Computed values

Si: the Si(001) surface with 3 N and 2 O added, structure e67ea7; PBEsol; energy from the start: -0.09 eV
HfO2: polar orthorhombic HfO2 with 1 Si, 1 Y and 1 H added, and 2 Hf removed, structure 398786; r2SCAN; energy from the start: -0.10 eV